DFT results

Crystal & Symmetry & Case & Method & Result \\
\hline
MgGe2O5 & #63 & - & HSE06 & energy of formation -1.94 eV/atom \\
Au5ZnIn & Cmcm & - & r²SCAN & calculated band gap 0.00 eV \\
Ca2Co4Ge3P & P4mm & gap: HSE06 & Meep, on r²SCAN+rVV10 & mask's difference in best focus between two pitches 5.6 nm; contrast of the mask's dense lines 97.6 % \\
Ti3MoB4 & #6 & - & r²SCAN & net moment 0.00 μB/atom \\